YPbKBr<sub>6</sub> [P-31c] by r²SCAN+rVV10 → average volume of potassium atoms by Bader partitioning 22.3 Å^3, average volume of lead atoms by Bader partitioning 25.3 Å^3, average volume of yttrium atoms by Bader partitioning 14.8 Å^3, average volume of bromine atoms by Bader partitioning 43.1 Å^3
Y2FeAl8 [P4/mmm] by r²SCAN → average volume of yttrium atoms by Bader partitioning 15.4 Å^3, average volume of iron atoms by Bader partitioning 29.1 Å^3, average volume of aluminum atoms by Bader partitioning 17.3 Å^3
Sn<sub>4</sub>PtIrSr<sub>2</sub> [Amm2] by r²SCAN → average volume of strontium atoms by Bader partitioning 19.6 Å^3, average volume of iridium atoms by Bader partitioning 26.6 Å^3, average volume of platinum atoms by Bader partitioning 26.8 Å^3, average volume of tin atoms by Bader partitioning 26.4 Å^3
MgRb<sub>3</sub>H<sub>5</sub> [I4/mcm] by r²SCAN → average volume of rubidium atoms by Bader partitioning 29.9 Å^3, average volume of magnesium atoms by Bader partitioning 7.2 Å^3, average volume of hydrogen atoms by Bader partitioning 18.9 Å^3
PtTi<sub>2</sub>Ge<sub>2</sub> [C2/m] by r²SCAN → average volume of titanium atoms by Bader partitioning 11.2 Å^3, average volume of platinum atoms by Bader partitioning 22.0 Å^3, average volume of germanium atoms by Bader partitioning 18.3 Å^3
CaZnF4 [I41/amd] by r²SCAN → average volume of calcium atoms by Bader partitioning 11.4 Å^3, average volume of zinc atoms by Bader partitioning 11.9 Å^3, average volume of fluorine atoms by Bader partitioning 16.1 Å^3
Fe<sub>22</sub>WB<sub>6</sub> [F-43m] by r²SCAN → average volume of tungsten atoms by Bader partitioning 15.4 Å^3, average volume of iron atoms by Bader partitioning 10.7 Å^3, average volume of boron atoms by Bader partitioning 8.7 Å^3
Hf<sub>3</sub>CrS<sub>8</sub> [R-3m] by r²SCAN+rVV10 → average volume of chromium atoms by Bader partitioning 9.7 Å^3, average volume of hafnium atoms by Bader partitioning 11.9 Å^3, average volume of sulfur atoms by Bader partitioning 26.7 Å^3
Au<sub>4</sub>LaGe<sub>2</sub> [Cmmm] by r²SCAN → average volume of lanthanum atoms by Bader partitioning 22.0 Å^3, average volume of gold atoms by Bader partitioning 21.1 Å^3, average volume of germanium atoms by Bader partitioning 17.1 Å^3
InPtMg [P-62m] by r²SCAN → average volume of magnesium atoms by Bader partitioning 5.8 Å^3, average volume of platinum atoms by Bader partitioning 29.9 Å^3, average volume of indium atoms by Bader partitioning 20.5 Å^3
MgHf5Ru6 [Immm] by r²SCAN → average volume of magnesium atoms by Bader partitioning 5.2 Å^3, average volume of hafnium atoms by Bader partitioning 12.8 Å^3, average volume of ruthenium atoms by Bader partitioning 21.4 Å^3
Pd<sub>2</sub>RhLa<sub>2</sub> [Amm2] by r²SCAN → average volume of lanthanum atoms by Bader partitioning 21.6 Å^3, average volume of rhodium atoms by Bader partitioning 21.8 Å^3, average volume of palladium atoms by Bader partitioning 24.4 Å^3
Na2NpGeO6 [P42/m] by r²SCAN+U → average volume of sodium atoms by Bader partitioning 8.8 Å^3, average volume of neptunium atoms by Bader partitioning 14.4 Å^3, average volume of germanium atoms by Bader partitioning 8.0 Å^3, average volume of oxygen atoms by Bader partitioning 16.3 Å^3
TiInF<sub>4</sub> [C2/c] by r²SCAN+U → average volume of indium atoms by Bader partitioning 26.2 Å^3, average volume of titanium atoms by Bader partitioning 8.1 Å^3, average volume of fluorine atoms by Bader partitioning 14.3 Å^3
PtRhRuNb [Pmmm] by r²SCAN → average volume of niobium atoms by Bader partitioning 11.8 Å^3, average volume of ruthenium atoms by Bader partitioning 14.9 Å^3, average volume of rhodium atoms by Bader partitioning 15.0 Å^3, average volume of platinum atoms by Bader partitioning 17.4 Å^3
BaCoO2Cl [Cmcm] by r²SCAN+U → average volume of barium atoms by Bader partitioning 25.5 Å^3, average volume of cobalt atoms by Bader partitioning 12.3 Å^3, average volume of oxygen atoms by Bader partitioning 15.2 Å^3, average volume of chlorine atoms by Bader partitioning 35.1 Å^3
Ho<sub>4</sub>N<sub>2</sub>S<sub>3</sub> [C2/m] by r²SCAN → average volume of holmium atoms by Bader partitioning 15.3 Å^3, average volume of nitrogen atoms by Bader partitioning 18.1 Å^3, average volume of sulfur atoms by Bader partitioning 29.8 Å^3
eriochalcite (CuCl<sub>2</sub>·2H<sub>2</sub>O) by r²SCAN+U+rVV10 → average volume of copper atoms by Bader partitioning 10.3 Å^3, average volume of oxygen atoms by Bader partitioning 16.4 Å^3, average volume of hydrogen atoms by Bader partitioning 1.9 Å^3, average volume of chlorine atoms by Bader partitioning 27.9 Å^3
ZrAuTlSe<sub>3</sub> [P2<sub>1</sub>/m] by r²SCAN+rVV10 → average volume of thallium atoms by Bader partitioning 28.8 Å^3, average volume of gold atoms by Bader partitioning 21.2 Å^3, average volume of zirconium atoms by Bader partitioning 13.3 Å^3, average volume of selenium atoms by Bader partitioning 28.7 Å^3
PdGe<sub>2</sub>Te<sub>4</sub> [R-3m] by r²SCAN+rVV10 → average volume of palladium atoms by Bader partitioning 18.1 Å^3, average volume of germanium atoms by Bader partitioning 19.5 Å^3, average volume of tellurium atoms by Bader partitioning 32.2 Å^3
CsK2AgS2 [Pnnm] by r²SCAN+rVV10 → average volume of cesium atoms by Bader partitioning 36.5 Å^3, average volume of potassium atoms by Bader partitioning 21.7 Å^3, average volume of silver atoms by Bader partitioning 33.3 Å^3, average volume of sulfur atoms by Bader partitioning 37.0 Å^3
C5H12ClNO [P21/c] by r²SCAN+rVV10 → average volume of carbon atoms by Bader partitioning 7.7 Å^3, average volume of hydrogen atoms by Bader partitioning 5.2 Å^3, average volume of oxygen atoms by Bader partitioning 18.8 Å^3, average volume of nitrogen atoms by Bader partitioning 12.2 Å^3, average volume of chlorine atoms by Bader partitioning 29.1 Å^3
TlSc<sub>2</sub>P [R-3m] by r²SCAN → average volume of scandium atoms by Bader partitioning 12.0 Å^3, average volume of thallium atoms by Bader partitioning 36.7 Å^3, average volume of phosphorus atoms by Bader partitioning 27.4 Å^3
GaInHgSe<sub>4</sub> [I-4] by r²SCAN+rVV10 → average volume of mercury atoms by Bader partitioning 26.1 Å^3, average volume of indium atoms by Bader partitioning 20.8 Å^3, average volume of gallium atoms by Bader partitioning 14.6 Å^3, average volume of selenium atoms by Bader partitioning 31.4 Å^3